compound  system  method  remark  result
a-Si3N4 with an areal density of 4.3 per nm² for NH2 and 4.3 per nm² for NH  tetrakis(dimethylamido)hafnium adsorbed on a full inhibitor layer of pivalic acid (bound by tBuCOOH + NH2* → C5H9O2* + NH3; 3.4 per nm²), supercell area of 1.16 nm²  rev-vdW-DF2//r²SCAN+rVV10  not checked against measurements; one patch of a glass that a learned potential made; the slab has a lower form  non-dissociative adsorption energy (negative if bound) -0.58 eV
amorphous indium gallium zinc oxide with an atomic ratio of In:Ga:Zn = 1:3:2  In atom (neighbours O at 2.08, 2.13, 2.13, 2.14 and 2.16 Å; nearest metal Ga at 2.97 Å), quenched sample no. 7, free of defects  r²SCAN ΔSCF  not checked against measurements; a learned potential made the glass  ΔBE(In 3d) relative to the In mean in the defect-free film 0.14 eV
Si(111) capped by a monolayer of H, one on each topmost Si  etch step (*Si)SiCl3 → *SiCl + SiCl2(g) (SiCl2 leaving), cell area 1.15 nm²  r²SCAN+rVV10  -  length of the Si–Cl bond formed in the reaction, in the product geometry 2.09 Å
the gas-phase dissociative electron attachment e⁻ + SeH(iPr) → SeH + iPr⁻  -  r²SCAN-D4//ωB97X-D3(BJ)  not checked against measurements  thermodynamic threshold energy at 0 K 2.78 eV
aluminum nitride (AlN)  aluminum on the nitrogen site (Al_N), charge +1, spin 3/2, about C3v symmetry, nucleus: Al with 4 N at 1.85 to 1.95 Å and 1 Al at 2.61 Å, 4.58 Å from the atom with the most spin, mean of 3 alike  PBEsol on HSE06 geometries  -  net spin within the atom's Voronoi cell 0.012 electrons
bare Ru(0001) slab  Cl atom (bonded to Ga, and to Ru of the surface; one of 3 alike) of intact adsorbed GaCl3, adsorption density 0.99 nm⁻²  r²SCAN+rVV10  at best metastable, as a reacted form is lower  length of the Cl–Ga bond 2.25 Å; Cl–Ru bond length to the surface 2.63 Å; vertical position with respect to the top non-H surface atom prior to adsorption 2.6 Å
polar o-HfO2 co-doped on the cation sublattice with La (12.5%) and W (6.25%)  cell and ions relaxed to zero stress, single Hf26La4W2O64 SQS cell  r²SCAN  not checked against measurements  lattice parameter a 5.348 Å; b-axis lattice parameter 5.115 Å; lattice constant c 5.139 Å
W(110) (clean surface)  reaction Mo(PhEt)2 → C16H19Mo* + H* (by C-H scission; Mo(PhEt)2 = bis(ethylbenzene)molybdenum) at a full inhibitor layer of butylphosphonic acid (bound by BuPO3H2 → PC4H10O3* + ½ H2; 5.4 per nm²), less one molecule per cell,, supercell area of 1.48 nm²  r²SCAN+rVV10  not checked against measurements; an unconfirmed saddle; the reference layer relaxed to a lower form  saddle-point energy relative to the isolated reactants 1.73 eV; activation barrier from the adsorbed state 2.35 eV; inhibitor-induced shift in transition-state energy (inhibited minus uninhibited surface, each at its best site) 5.64 eV
α-cristobalite SiO2(101) with 4.9 Q3 silanols (single Si-OH) per nm²  reaction O-Hf(NEt2)3* + H2O → O-Hf(NEt2)2(OH)* + HNEt2 (co-reactant's ligand exchange; following O-H* + Hf(NEt2)4 → O-Hf(NEt2)3* + HNEt2; the grafted Hf is bonded to one O and one OH of the surface), surface supercell of 1.63 nm²  HSE06-D3(BJ)//r²SCAN+rVV10  not checked against measurements  reactant adsorption energy (negative if bound) -0.81 eV; energy change on going from the separated reactants to the separated products -0.18 eV; reaction energy at the most stable site found, from separated reactants to separated products -0.57 eV; reaction energy excluding product desorption (separated reactants to adsorbed products) -0.82 eV; energy needed to release the adsorbed product into the gas phase 0.64 eV
V-on-W substitutional defect in freestanding 1L-WS2 (2H, biaxial strain ε = +2%)  -  r²SCAN+rVV10 + spin-orbit coupling  such values missed their lab check  trap level E_t − E_v (+1/0) -0.30 eV; trap depth E_c − E_t (+1/0) 1.73 eV; absolute (+1/0) transition level (vacuum level = 0) -6.10 eV; trap level E_t − E_v (0/-1) 0.57 eV; trap depth E_c − E_t (0/-1) 0.86 eV; absolute (0/-1) transition level (vacuum level = 0) -5.22 eV
nitrogen substituting for oxygen in amorphous InGaZnO4  ½N2 and ½O2 reservoirs, electron chemical potential at the CBM, O site with Ga/Zn/In bonds of 1.89/1.95/2.12 Å in the defect-free cell  HISS  a learned potential made the glass; not checked against measurements, and a related check on crystals missed; a single hole may be bound too weakly; one site in one model  formation energy in charge state 0 4.76 eV
pristine (110) surface of NiAl  reaction HfCl4 → HfCl3* + Cl* at a full inhibitor layer of aniline (bound by aniline → C6H6N* + ½ H2; 4.3 per nm²), supercell area of 0.92 nm²  optB88-vdW//r²SCAN+rVV10  not checked against measurements; the inhibitors move aside, over an unknown barrier; the top may be a constrained point on the way into the layer  saddle-point energy relative to the isolated reactants 0.78 eV; activation barrier from the adsorbed state 1.28 eV; inhibitor-induced shift in transition-state energy (inhibited minus uninhibited surface, each at its best site) 1.77 eV
SiCl4/amorphous HfO2 adsorption system with a bare substrate  not dissociated, surface concentration 0.84E14 cm-2  r²SCAN+rVV10  not checked against measurements; one small patch, and a learned potential made the glass; at best metastable, as a reacted form is lower in r2SCAN+rVV10  E_ads (negative for stable adsorption) -1.58 eV
amorphous indium-gallium oxide (3:1 In:Ga)  O atom (bonded to 1 In and 2 Ga at 1.86 to 2.43 Å), quenched sample no. 2, free of defects  r²SCAN with semicore states  such values missed their lab check; a learned potential made the glass  ¹⁷O QCC (C_Q) 4.97 MHz
a free-standing (001) film of 2 cation layers cut from polar orthorhombic (Pca21) ZrO2  polar axis c, with 1 × (F⁻ added on the positive face and O replaced by F on the negative face) per 27 Å² cell, faces named by its polarization as cut  r²SCAN on r²SCAN+rVV10 geometries  not checked against measurements; the film left that phase as it relaxed, and what it became depends on the search  surface excess energy per unit area, averaged over the top and bottom surfaces and referenced to the crystal and free HF and H2O at 0 K 0.785 J/m2; E_form referenced to monoclinic P21/c bulk and free molecular HF and H2O at 0 K 704.1 meV per cation; electron potential energy in vacuum outside the positive polar surface minus that outside the negative one 0.87 eV
hydrogen-occupied oxygen vacancy (one H) in a-In-Ga-Zn-O, metal atomic ratio In:Ga:Zn = 1:3:6  H bound to Ga/Zn at 1.60/1.84 Å, q = -1, no O closer to H than the one at 2.32 Å  r²SCAN  a learned potential made the glass; this method's wavenumbers just missed their lab check  highest harmonic vibrational frequency of H 1760 cm^-1; Bader charge of H -0.42 e